DFT results

With GW (G0W0@HSE06), we obtain for SiGeCl4 (Pmn21) a calculated band gap of 4.10 eV.

With DD-RSH-CAM, we obtain for CaPb2SnTe4 (P2/m, no. 10) a calculated band gap of 0.72 eV.